Relaxed structures from a DFT study of an O vacancy near the interface of orthorhombic Hf0.5Zr0.5O2(100) on amorphous Al2O3

They can include metastable forms and reference structures, such as a clean host or a free molecule. Learned potentials proposed many of the starting structures, and made any amorphous part.

A periodic cell (Al54Hf25O180Zr25, charge -2), relaxed in r2SCAN:
284
Lattice="11.3069 0 0 0.0483 11.343 0 0 0 24.4208" pbc="T T T"
O 6.198 1.614 0.098
O 7.117 3.981 0.073
O 8.63 6.133 0.146
O 3.639 8.196 0.13
O 7.532 8.711 0.101
O 4.489 10.783 0.088
O 1.399 3.425 0.16
O 4.708 4.513 0.254
O 10.099 10.091 0.369
O 8.954 2.189 0.452
O 11.145 6.46 0.488
O 1.828 11.007 0.504
Zr 6.422 11.127 0.966
Zr 1.926 1.668 1.149
Zr 8.886 4.282 1.148
Zr 4.159 6.418 1.093
Zr 11.128 8.325 1.242
Hf 1.098 5.093 1.43
Hf 9.882 0.629 1.546
Hf 5.556 3.063 1.493
Hf 7.565 7.256 1.522
Hf 3.264 9.757 1.489
O 3.802 1.863 1.795
O 8.178 10.981 1.929
O 10.668 4.069 2.06
O 1.579 8.623 2.073
O 9.435 7.954 2.326
O 5.902 6.295 2.36
O 0.425 1.155 2.478
O 2.822 5.66 2.534
O 5.105 10.245 2.466
O 7.332 3.451 2.576
O 6.078 1.252 2.7
O 1.64 3.424 2.78
O 8.382 5.7 2.773
O 3.892 8.026 2.774
O 10.583 10.295 2.853
O 0.402 6.457 3.052
O 7.111 8.599 3.077
O 2.654 10.987 3.101
O 9.406 1.793 3.183
O 4.904 3.999 3.236
Zr 4.37 0.667 3.745
Zr 8.814 9.671 3.738
Zr 11.164 2.899 3.794
Zr 2.154 7.44 3.845
Zr 6.655 5.163 3.901
Hf 7.587 1.872 4.09
Hf 3.08 4.109 4.145
Hf 9.929 6.362 4.069
Hf 5.37 8.681 4.14
Hf 0.816 10.898 4.107
O 3.166 2.032 4.604
O 7.755 11.193 4.602
O 10.015 4.324 4.652
O 1.021 8.893 4.662
O 9.386 8.117 4.936
O 5.774 6.72 5.019
O 0.154 1.28 5.117
O 2.386 5.822 5.133
O 4.7 10.403 5.096
O 6.955 3.552 5.201
O 5.804 1.348 5.361
O 1.306 3.543 5.416
O 8.19 5.861 5.356
O 3.658 8.083 5.402
O 10.37 10.387 5.428
O 6.788 8.995 5.718
O 8.862 2.052 5.823
O 11.158 6.539 5.796
O 2.109 11.09 5.826
O 4.295 4.269 5.852
Zr 1.971 1.782 6.417
Zr 8.717 4.131 6.436
Zr 10.933 8.599 6.401
Zr 6.515 10.952 6.386
Zr 4.385 6.319 6.627
Hf 9.983 0.63 6.716
Hf 0.988 5.138 6.736
Hf 7.33 7.275 6.712
Hf 3.208 9.634 6.73
Hf 5.524 2.948 6.771
O 3.792 1.717 7.286
O 10.555 4 7.314
O 1.481 8.55 7.285
O 8.325 10.874 7.306
O 0.459 1.103 7.733
O 5.027 10.155 7.735
O 2.735 5.612 7.786
O 9.546 7.92 7.781
O 7.338 3.304 7.852
O 6.134 1.12 8.036
O 8.333 5.712 7.983
O 10.654 10.206 8.01
O 1.59 3.364 8.06
O 3.747 7.955 8.069
O 7.222 8.531 8.429
O 9.423 1.717 8.515
O 4.864 3.901 8.538
O 0.342 6.239 8.465
O 2.664 10.788 8.482
Zr 4.375 0.535 9.02
Zr 6.566 5.092 8.996
Zr 8.867 9.691 9.021
Zr 11.082 2.858 9.057
Zr 2.044 7.352 9.053
Hf 9.815 6.415 9.306
Hf 5.398 8.445 9.254
Hf 0.811 10.821 9.286
Hf 7.6 1.82 9.423
Hf 3.054 3.985 9.384
O 5.27 6.451 9.788
O 3.167 1.925 9.926
O 0.899 8.818 9.918
O 10.02 4.358 9.983
O 7.716 11.136 9.967
O 0.185 1.175 10.323
O 2.375 5.689 10.298
O 6.948 3.528 10.427
O 9.28 8.113 10.432
O 8.034 5.874 10.548
O 4.715 10.286 10.481
O 10.303 10.431 10.629
O 5.719 1.296 10.685
O 1.283 3.45 10.734
O 3.465 8.007 10.709
O 6.741 8.831 10.982
O 8.892 2.015 11.177
O 4.316 4.204 11.24
O 11.11 6.611 11.172
O 2.095 10.888 11.199
Zr 1.887 1.531 11.539
Zr 11.041 8.751 11.648
Zr 6.499 10.802 11.647
Zr 8.616 4.164 11.651
Zr 4.07 6.247 11.663
Hf 0.793 5.06 11.871
Hf 7.861 7.41 11.946
Hf 5.378 2.718 12.147
Hf 3.397 9.519 12.077
Hf 10.009 0.6 12.151
O 5.89 6.805 12.341
O 3.444 1.97 12.75
O 10.453 4.115 12.659
O 8.441 10.654 12.685
O 2.321 5.914 12.775
O 1.487 8.525 12.807
O 0.385 1.622 12.944
O 7.092 3.394 12.992
O 8.325 5.708 13.112
O 9.672 8.075 13.147
O 11.098 10.35 13.13
O 6.122 0.895 13.174
O 5.199 9.764 13.195
O 3.805 7.686 13.469
O 7.379 8.251 13.828
O 9.425 1.966 13.927
Al 10.966 2.968 13.944
O 1.367 3.851 13.939
Al 5.62 7.797 13.886
O 2.868 10.439 13.885
O 4.408 3.825 14.137
Al 2.092 7.169 14.062
Al 8.675 9.5 14.06
Al 2.913 2.896 14.174
Al 1.201 9.915 14.177
Al 7.918 2.727 14.368
O 0.302 6.369 14.505
Al 7.679 5.736 14.748
Al 10.169 7.352 14.749
Al 6.406 0.322 14.803
O 5.933 6.088 14.812
Al 4.219 9.945 14.979
Al 4.474 5.181 15.206
O 1.571 8.434 15.304
O 7.788 10.55 15.251
O 8.086 4.138 15.433
Al 0.963 4.95 15.41
O 2.753 5.823 15.392
O 10.025 9.046 15.421
O 6.989 1.801 15.488
O 2.398 2.075 15.546
O 5.274 8.523 15.496
O 10.8 3.862 15.602
O 0.777 10.978 15.631
O 8.909 6.601 15.749
O 5.078 11.315 15.789
Al 1.67 0.896 16.495
O 3.248 9.941 16.514
Al 11.023 9.961 16.58
Al 9.366 3.988 16.666
Al 8.223 10.303 16.943
O 4.449 4.896 16.965
Al 6.12 8.149 16.997
Al 2.218 8.652 16.95
Al 7.319 1.982 17.18
O 1.162 5.22 17.239
O 9.071 2.324 17.28
O 7.857 8.634 17.335
O 6.647 6.463 17.445
O 9.825 10.906 17.438
Al 2.919 5.672 17.463
Al 4.353 11.005 17.477
O 7.305 0.288 17.747
O 0.479 1.403 17.735
Al 8.555 6.885 17.671
O 3.091 7.392 17.778
O 0.726 9.184 17.819
O 2.793 0.629 17.851
O 6.446 3.223 17.893
Al 5.94 4.86 17.921
O 5.346 9.423 17.928
O 8.987 5.082 18.001
Al 10.121 1.206 18.193
O 10.33 7.16 18.257
Al 0.213 5.858 18.6
O 5.064 0.314 18.994
Al 1.648 1.097 19.161
O 3.111 5.358 19.301
Al 0.044 8.349 19.305
Al 6.895 0.11 19.462
O 1.211 7.007 19.492
Al 4.998 9.227 19.613
O 1.675 2.856 19.736
O 5.862 4.945 19.691
O 7.979 6.818 19.732
O 10.191 2.114 19.76
O 10.848 4.741 19.784
Al 3.056 7.25 19.764
O 3.22 9.213 19.832
O 4.991 7.487 19.873
O 8.761 0.173 20.026
Al 9.037 5.147 19.968
O 0.527 11.203 19.966
O 9.828 8.918 20.131
Al 3.05 3.895 20.247
O 4.446 2.845 20.342
O 8.119 3.705 20.317
Al 4.445 1.087 20.443
O 6.8 1.638 20.357
Al 0.079 3.201 20.405
Al 6.305 6.47 20.361
O 6.411 10.024 20.356
O 2.762 0.558 20.499
Al 6.274 3.386 20.503
Al 8.592 1.976 20.631
Al 2.059 10.255 20.744
Al 10.248 10.608 20.657
O 0.827 8.956 20.965
Al 8.913 7.714 21.154
O 9.317 6.002 21.573
O 3.04 7.194 21.811
O 2.517 4.314 21.938
O 4.999 0.301 21.961
O 7.736 8.713 22.039
O 0.221 2.764 22.111
O 6.394 6.266 22.102
Al 6.326 10.305 22.113
O 6.25 3.525 22.309
O 8.749 2.07 22.39
O 0.475 6.364 22.427
Al 0.285 8.124 22.407
O 2.79 10.112 22.41
O 10.31 10.594 22.405
O 5.3 8.899 22.568
Al 2.135 5.92 22.657
Al 3.594 8.57 22.825
Al 1.793 2.996 22.918
O 9.877 8.011 22.877
Al 3.644 0.153 23.116
Al 6.597 7.79 23.139
Al 10.068 6.013 23.301
O 2.742 1.621 23.372
Al 7.334 2.495 23.441
Al 10.189 2.477 23.413
Al 6.058 4.986 23.434
Al 8.854 9.606 23.416
O 7.447 10.896 23.369
O 10.041 4.232 23.759
O 0.836 8.948 23.822
Al 0.265 10.694 23.824
O 11.148 1.117 24.227
O 2.436 5.861 24.381
O 5.957 6.688 24.385

A periodic cell (Al54Hf25O180Zr25, charge -1, net moment 1 μB), relaxed in r2SCAN:
284
Lattice="11.3069 0 0 0.0483 11.343 0 0 0 24.4208" pbc="T T T"
O 6.194 1.602 0.09
O 7.111 3.97 0.056
O 3.625 8.187 0.121
O 7.526 8.699 0.112
O 4.485 10.777 0.092
O 1.389 3.415 0.159
O 4.696 4.493 0.234
O 8.624 6.126 0.156
O 10.086 10.082 0.378
O 8.963 2.178 0.471
O 11.132 6.455 0.503
O 1.818 10.993 0.516
Zr 6.419 11.11 0.954
Zr 1.913 1.658 1.142
Zr 8.872 4.264 1.149
Zr 4.146 6.399 1.072
Zr 11.114 8.319 1.245
Hf 1.081 5.078 1.425
Hf 9.874 0.621 1.546
Hf 5.542 3.05 1.473
Hf 7.552 7.231 1.516
Hf 3.256 9.74 1.476
O 3.791 1.836 1.794
O 8.17 10.958 1.949
O 10.657 4.042 2.06
O 1.566 8.602 2.071
O 5.916 6.216 2.28
O 9.44 7.933 2.394
O 0.417 1.141 2.487
O 2.804 5.647 2.532
O 5.095 10.222 2.47
O 7.317 3.423 2.564
O 6.07 1.228 2.697
O 1.631 3.406 2.78
O 8.375 5.681 2.786
O 3.883 8 2.752
O 10.576 10.279 2.856
O 0.379 6.427 3.078
O 7.099 8.559 3.101
O 2.648 10.953 3.115
O 9.396 1.772 3.2
O 4.884 3.959 3.228
Zr 4.358 0.653 3.733
Zr 8.805 9.665 3.724
Zr 11.151 2.894 3.79
Zr 2.141 7.426 3.826
Zr 6.617 5.138 3.88
Hf 7.567 1.855 4.08
Hf 3.068 4.096 4.133
Hf 9.897 6.372 4.077
Hf 5.338 8.662 4.121
Hf 0.81 10.895 4.1
O 3.155 2.017 4.607
O 0.962 8.866 4.648
O 7.73 11.151 4.613
O 9.998 4.335 4.651
O 5.574 6.636 4.84
O 0.147 1.272 5.123
O 2.381 5.817 5.131
O 9.245 8.1 5.051
O 4.695 10.404 5.114
O 6.951 3.54 5.197
O 5.8 1.334 5.363
O 1.297 3.542 5.412
O 8.121 5.845 5.381
O 3.604 8.112 5.39
O 10.362 10.371 5.427
O 8.854 2.032 5.825
O 11.132 6.556 5.806
O 6.687 8.925 5.778
O 2.091 11.074 5.831
O 4.296 4.256 5.852
Zr 1.964 1.78 6.41
Zr 8.734 4.105 6.426
Zr 10.989 8.62 6.4
Zr 6.508 10.941 6.392
Zr 4.378 6.318 6.537
Hf 9.983 0.62 6.72
Hf 0.99 5.146 6.728
Hf 7.684 7.423 6.72
Hf 3.248 9.663 6.732
Hf 5.516 2.923 6.765
O 3.792 1.708 7.288
O 10.568 3.996 7.308
O 1.518 8.567 7.288
O 8.325 10.84 7.306
O 0.46 1.102 7.737
O 7.321 3.345 7.825
O 2.746 5.636 7.755
O 9.512 7.936 7.752
O 5.05 10.174 7.773
O 6.146 1.137 8.036
O 8.383 5.699 7.981
O 3.836 7.958 8.037
O 10.661 10.193 8.023
O 1.601 3.377 8.054
O 9.417 1.73 8.502
O 4.882 3.925 8.528
O 0.359 6.277 8.451
O 7.206 8.534 8.462
O 2.683 10.795 8.492
Zr 4.384 0.564 9.034
Zr 6.591 5.131 8.989
Zr 2.096 7.369 9.026
Zr 11.097 2.857 9.055
Zr 8.865 9.721 9.067
Hf 9.855 6.396 9.335
Hf 5.395 8.525 9.333
Hf 0.828 10.82 9.293
Hf 7.604 1.849 9.425
Hf 3.071 4.001 9.374
O 5.32 6.498 9.775
O 3.176 1.948 9.928
O 0.925 8.814 9.918
O 10.041 4.364 9.984
O 7.719 11.165 9.973
O 0.194 1.181 10.319
O 2.402 5.715 10.278
O 6.972 3.559 10.408
O 9.302 8.115 10.418
O 8.056 5.886 10.549
O 4.737 10.304 10.492
O 10.308 10.437 10.634
O 5.726 1.323 10.7
O 1.295 3.466 10.73
O 3.507 8.037 10.687
O 6.772 8.868 11.001
O 8.898 2.023 11.172
O 4.335 4.224 11.231
O 11.113 6.605 11.178
O 2.11 10.902 11.197
Zr 1.889 1.544 11.54
Zr 11.061 8.756 11.649
Zr 8.62 4.171 11.658
Zr 4.088 6.263 11.653
Zr 6.513 10.838 11.681
Hf 0.804 5.059 11.886
Hf 7.881 7.42 11.953
Hf 3.401 9.532 12.098
Hf 10.015 0.613 12.166
Hf 5.368 2.74 12.173
O 5.904 6.826 12.331
O 10.458 4.12 12.66
O 8.449 10.673 12.698
O 3.444 1.977 12.753
O 2.344 5.925 12.76
O 1.505 8.533 12.8
O 0.392 1.633 12.946
O 7.099 3.402 12.99
O 8.329 5.718 13.112
O 9.681 8.086 13.14
O 11.115 10.358 13.122
O 6.126 0.916 13.195
O 5.207 9.788 13.192
O 3.818 7.701 13.454
O 7.388 8.261 13.83
O 9.428 1.972 13.922
Al 10.97 2.977 13.949
O 1.373 3.866 13.926
Al 5.631 7.802 13.887
O 2.874 10.448 13.893
O 4.417 3.825 14.13
Al 2.106 7.171 14.06
Al 8.68 9.51 14.072
Al 2.912 2.905 14.178
Al 1.206 9.923 14.188
Al 7.92 2.733 14.372
O 0.312 6.374 14.486
Al 10.18 7.36 14.747
Al 6.407 0.335 14.825
Al 7.686 5.746 14.753
O 5.937 6.093 14.799
Al 4.222 9.954 14.994
Al 4.48 5.185 15.202
O 1.58 8.436 15.299
O 7.789 10.558 15.26
O 8.093 4.146 15.431
Al 0.97 4.96 15.408
O 2.76 5.828 15.376
O 10.036 9.057 15.413
O 6.992 1.815 15.499
O 2.385 2.093 15.548
O 5.278 8.53 15.492
O 10.807 3.869 15.598
O 0.779 10.985 15.635
O 8.921 6.609 15.746
O 5.075 11.325 15.799
Al 1.67 0.906 16.501
O 3.247 9.944 16.521
Al 11.024 9.969 16.587
Al 9.373 3.994 16.666
O 4.452 4.896 16.957
Al 6.122 8.153 16.998
Al 2.218 8.651 16.953
Al 8.221 10.309 16.955
Al 7.324 1.989 17.192
O 1.167 5.228 17.232
O 9.076 2.331 17.278
O 7.86 8.637 17.334
O 6.651 6.465 17.434
O 9.824 10.911 17.444
Al 2.925 5.67 17.469
Al 4.35 11.008 17.486
O 0.48 1.406 17.74
Al 8.559 6.889 17.675
O 7.306 0.295 17.755
O 3.094 7.391 17.776
O 0.726 9.184 17.819
O 2.794 0.637 17.855
O 6.446 3.224 17.909
Al 5.942 4.864 17.916
O 5.347 9.425 17.926
O 8.987 5.084 17.998
Al 10.123 1.212 18.192
O 10.334 7.161 18.257
Al 0.216 5.858 18.6
O 5.062 0.304 19.003
Al 1.647 1.095 19.168
O 3.11 5.354 19.3
Al 0.045 8.348 19.308
Al 6.894 0.106 19.469
O 1.214 7.006 19.493
Al 4.995 9.23 19.611
O 1.669 2.852 19.742
O 5.858 4.951 19.683
O 7.98 6.82 19.725
O 10.184 2.108 19.764
O 10.848 4.738 19.781
Al 3.057 7.249 19.764
O 3.217 9.213 19.835
O 4.989 7.49 19.871
O 8.752 0.167 20.043
Al 9.036 5.143 19.964
O 0.525 11.199 19.972
O 9.828 8.914 20.135
Al 3.046 3.891 20.245
O 4.442 2.843 20.33
O 8.117 3.702 20.315
Al 4.443 1.087 20.446
O 6.795 1.636 20.361
Al 0.072 3.198 20.408
Al 6.305 6.472 20.352
O 6.412 10.018 20.358
O 2.76 0.556 20.507
Al 6.269 3.386 20.479
Al 8.587 1.972 20.635
Al 2.055 10.252 20.747
Al 10.244 10.605 20.662
O 0.825 8.95 20.972
Al 8.909 7.71 21.151
O 9.314 5.998 21.571
O 3.038 7.183 21.809
O 2.51 4.305 21.937
O 5 0.301 21.965
O 7.738 8.715 22.043
O 0.21 2.758 22.115
O 6.407 6.265 22.09
Al 6.324 10.302 22.111
O 6.231 3.525 22.29
O 8.735 2.066 22.398
O 0.468 6.358 22.435
Al 0.278 8.118 22.412
O 2.784 10.107 22.416
O 10.303 10.583 22.412
O 5.296 8.899 22.565
Al 2.128 5.911 22.652
Al 3.591 8.563 22.815
Al 1.785 2.987 22.915
O 9.87 8 22.888
Al 3.642 0.148 23.114
Al 6.592 7.787 23.128
Al 10.06 6.006 23.298
O 2.732 1.611 23.38
Al 7.299 2.495 23.41
Al 10.18 2.47 23.419
Al 6.05 4.984 23.416
Al 8.85 9.595 23.415
O 7.439 10.885 23.381
O 10.032 4.227 23.766
O 0.824 8.939 23.832
Al 0.256 10.684 23.826
O 11.145 1.106 24.232
O 2.421 5.847 24.379
O 5.933 6.686 24.356

A periodic cell (Al54Hf25O180Zr25, charge -2), relaxed in r2SCAN:
284
Lattice="11.3069 0 0 0.0483 11.343 0 0 0 24.4208" pbc="T T T"
O 6.2 1.598 0.101
O 7.112 3.97 0.065
O 8.623 6.121 0.141
O 3.624 8.185 0.116
O 7.525 8.697 0.098
O 4.484 10.775 0.081
O 1.395 3.413 0.159
O 4.699 4.489 0.237
O 10.086 10.083 0.369
O 8.951 2.176 0.457
O 11.134 6.453 0.497
O 1.818 10.996 0.509
Zr 6.416 11.107 0.962
Zr 1.922 1.658 1.15
Zr 4.148 6.397 1.074
Zr 8.87 4.264 1.154
Zr 11.115 8.323 1.237
Hf 1.082 5.076 1.425
Hf 9.877 0.626 1.547
Hf 5.546 3.046 1.487
Hf 7.559 7.23 1.505
Hf 3.26 9.743 1.473
O 3.796 1.844 1.785
O 8.174 10.965 1.936
O 10.66 4.03 2.049
O 1.563 8.61 2.068
O 5.93 6.216 2.268
O 9.439 7.933 2.361
O 5.103 10.21 2.449
O 0.419 1.148 2.486
O 2.802 5.642 2.525
O 7.325 3.414 2.575
O 6.064 1.221 2.719
O 3.873 7.995 2.736
O 1.628 3.407 2.785
O 8.387 5.682 2.772
O 10.591 10.281 2.843
O 0.38 6.43 3.074
O 7.112 8.555 3.088
O 2.658 10.959 3.105
O 9.393 1.762 3.2
O 4.89 3.968 3.223
Zr 8.822 9.666 3.715
Zr 4.378 0.62 3.773
Zr 11.14 2.91 3.8
Zr 2.129 7.435 3.815
Zr 6.633 5.143 3.884
Hf 7.566 1.824 4.118
Hf 3.08 4.086 4.126
Hf 9.888 6.4 4.082
Hf 5.353 8.626 4.104
Hf 0.815 10.912 4.103
O 3.19 2.023 4.608
O 10.002 4.366 4.649
O 7.729 11.102 4.628
O 0.984 8.885 4.66
O 5.48 6.583 4.789
O 9.35 8.153 5.006
O 0.179 1.302 5.115
O 2.42 5.822 5.133
O 4.708 10.353 5.081
O 6.938 3.536 5.196
O 5.832 1.27 5.416
O 1.316 3.562 5.41
O 8.11 5.916 5.361
O 3.577 8.098 5.381
O 10.411 10.415 5.435
O 8.89 2.067 5.794
O 11.145 6.567 5.807
O 6.642 8.792 5.768
O 2.116 11.106 5.817
O 4.301 4.249 5.859
Zr 1.98 1.809 6.423
Zr 8.707 4.141 6.417
Zr 10.979 8.635 6.403
Zr 4.24 6.314 6.455
Zr 6.55 10.811 6.481
Hf 10.024 0.682 6.714
Hf 3.227 9.677 6.719
Hf 5.514 2.878 6.78
Hf 0.948 5.142 6.753
Hf 7.613 7.371 6.919
O 3.789 1.709 7.298
O 10.583 3.971 7.295
O 1.53 8.544 7.288
O 8.402 10.968 7.277
O 0.491 1.117 7.747
O 2.72 5.645 7.745
O 4.944 10.241 7.711
O 7.306 3.332 7.814
O 9.461 7.951 7.789
O 8.495 5.617 7.957
O 3.909 7.915 7.982
O 10.683 10.196 8.016
O 6.152 1.107 8.073
O 1.615 3.392 8.07
O 7.133 9.017 8.24
O 9.433 1.764 8.516
O 4.878 3.921 8.501
O 0.352 6.3 8.46
O 2.656 10.773 8.502
Zr 6.596 5.195 8.942
Zr 4.383 0.523 9.047
Zr 2.121 7.381 9.025
Zr 8.874 9.793 9.046
Zr 11.107 2.875 9.071
Hf 5.535 8.263 9.267
Hf 0.827 10.828 9.312
Hf 7.597 1.884 9.432
Hf 3.1 3.995 9.397
Hf 9.849 6.43 9.36
O 5.174 6.329 9.846
O 3.177 1.933 9.932
O 0.917 8.802 9.917
O 10.1 4.395 10.024
O 7.76 11.208 10.019
O 0.195 1.196 10.326
O 2.362 5.712 10.276
O 6.982 3.592 10.415
O 9.274 8.166 10.415
O 8.081 5.892 10.557
O 4.693 10.388 10.586
O 10.325 10.46 10.64
O 5.756 1.349 10.697
O 1.307 3.453 10.749
O 3.506 8.028 10.673
O 6.753 8.836 10.92
O 8.916 2.057 11.183
O 11.08 6.634 11.191
O 2.062 10.888 11.213
O 4.276 4.187 11.269
Zr 1.895 1.541 11.548
Zr 11.054 8.771 11.65
Zr 8.614 4.178 11.657
Zr 4.053 6.244 11.674
Zr 6.492 10.838 11.65
Hf 0.767 5.061 11.854
Hf 7.874 7.424 11.947
Hf 3.413 9.532 12.07
Hf 10.009 0.621 12.16
Hf 5.367 2.733 12.172
O 5.893 6.841 12.322
O 10.453 4.132 12.687
O 8.446 10.667 12.69
O 3.448 1.958 12.772
O 2.285 5.923 12.764
O 1.486 8.534 12.807
O 0.388 1.632 12.952
O 7.093 3.4 12.998
O 8.319 5.726 13.115
O 9.68 8.088 13.147
O 11.097 10.363 13.142
O 6.113 0.897 13.184
O 5.218 9.748 13.21
O 3.8 7.682 13.458
O 7.388 8.264 13.824
O 9.428 1.972 13.938
Al 5.622 7.819 13.872
O 2.881 10.444 13.882
Al 10.97 2.976 13.955
O 1.373 3.849 13.959
O 4.408 3.834 14.137
Al 2.083 7.175 14.057
Al 8.685 9.513 14.059
Al 2.915 2.898 14.186
Al 1.21 9.925 14.174
Al 7.92 2.733 14.373
O 0.299 6.379 14.521
Al 7.675 5.746 14.749
Al 6.41 0.321 14.809
O 5.932 6.097 14.798
Al 10.166 7.36 14.753
Al 4.225 9.944 14.982
Al 4.473 5.195 15.201
O 1.573 8.443 15.302
O 7.795 10.554 15.256
O 8.082 4.147 15.435
Al 0.963 4.957 15.412
O 2.753 5.834 15.388
O 10.023 9.052 15.429
O 6.99 1.804 15.489
O 5.273 8.517 15.497
O 2.424 2.075 15.565
O 10.8 3.869 15.611
O 0.785 10.983 15.634
O 8.906 6.606 15.752
O 5.085 11.311 15.796
Al 1.682 0.895 16.499
O 3.25 9.94 16.514
Al 11.032 9.963 16.58
Al 9.363 3.995 16.665
Al 2.22 8.65 16.948
Al 8.233 10.3 16.945
O 4.452 4.898 16.958
Al 6.122 8.148 16.995
Al 7.321 1.978 17.181
O 1.168 5.217 17.241
O 9.072 2.328 17.273
O 7.858 8.634 17.34
O 6.648 6.461 17.441
O 9.834 10.91 17.443
Al 2.922 5.67 17.461
Al 4.356 10.999 17.479
O 0.488 1.408 17.734
Al 8.555 6.885 17.673
O 7.316 0.286 17.751
O 3.088 7.39 17.78
O 0.729 9.18 17.82
O 2.795 0.618 17.861
O 6.445 3.217 17.895
Al 5.943 4.856 17.912
O 5.345 9.418 17.929
O 8.981 5.08 18.003
Al 10.13 1.215 18.175
O 10.333 7.153 18.257
Al 0.216 5.851 18.6
O 5.068 0.312 18.991
Al 1.65 1.09 19.166
O 3.111 5.351 19.299
Al 0.046 8.342 19.304
Al 6.896 0.102 19.463
O 1.211 6.999 19.497
Al 4.996 9.218 19.613
O 1.672 2.847 19.74
O 5.864 4.94 19.681
O 7.981 6.817 19.725
O 10.185 2.098 19.756
O 10.847 4.729 19.779
Al 3.054 7.243 19.762
O 3.219 9.206 19.836
O 4.989 7.479 19.87
Al 9.036 5.139 19.962
O 0.529 11.197 19.97
O 8.746 0.158 20.052
O 9.83 8.911 20.13
Al 3.046 3.889 20.244
O 4.444 2.841 20.336
O 8.12 3.696 20.316
Al 6.307 6.464 20.348
Al 4.447 1.084 20.439
O 6.795 1.633 20.355
Al 0.072 3.189 20.403
O 6.406 10.017 20.354
O 2.765 0.551 20.504
Al 6.273 3.381 20.492
Al 8.587 1.964 20.633
Al 2.057 10.249 20.744
Al 10.245 10.603 20.657
O 0.826 8.948 20.966
Al 8.911 7.706 21.148
O 9.318 5.995 21.567
O 3.038 7.181 21.806
O 2.51 4.304 21.935
O 5 0.299 21.96
O 7.737 8.71 22.033
O 0.212 2.755 22.111
O 6.41 6.255 22.084
Al 6.323 10.302 22.109
O 6.243 3.514 22.301
O 8.742 2.062 22.393
O 0.469 6.358 22.43
Al 0.278 8.118 22.407
O 2.785 10.104 22.41
O 10.309 10.583 22.406
O 5.296 8.894 22.555
Al 2.129 5.91 22.651
Al 3.592 8.561 22.813
Al 1.786 2.986 22.915
O 9.87 8.001 22.88
Al 3.641 0.148 23.108
Al 6.592 7.782 23.119
Al 10.062 6.002 23.298
O 2.733 1.61 23.37
Al 7.32 2.486 23.433
Al 10.182 2.469 23.415
Al 6.051 4.977 23.422
Al 8.848 9.597 23.41
O 7.441 10.885 23.371
O 10.036 4.223 23.762
O 0.826 8.941 23.825
Al 0.257 10.687 23.824
O 11.142 1.109 24.229
O 5.928 6.684 24.345
O 2.422 5.846 24.376
